First-principles data

Calculations on monoclinic PrCm5N6 (C2/m, No. 12) with DFT (r2SCAN) yield a mean atomic volume of 16 Å^3/atom.

Calculations on tetragonal La5Zn2Ge (I4/mcm, No. 140) with DFT (r2SCAN) yield a mean atomic volume of 29 Å^3/atom.

Calculations on triclinic Ba4Pt3O9 (P1, No. 1) with DFT (r2SCAN) yield a mean atomic volume of 16 Å^3/atom.

Calculations on monoclinic TlLa(SeO3)2 (C2/c, No. 15) with DFT (r2SCAN) yield a mean atomic volume of 18 Å^3/atom.

Calculations on orthorhombic Cs2CrTiS4 (Fddd, No. 70) with r2SCAN+rVV10 yield a mean atomic volume of 31 Å^3/atom.

With DFT (r2SCAN), we obtain for Ba2Pd6AuBi (R-3) a mean atomic volume of 23 Å^3/atom.

Calculations on orthorhombic Ca3MgIn2 (Cmmm, No. 65) with DFT (r2SCAN) yield a mean atomic volume of 29 Å^3/atom.

With DFT (r2SCAN), we obtain for orthorhombic La5Rh2Pd2 (Cmce, No. 64) a mean atomic volume of 26 Å^3/atom.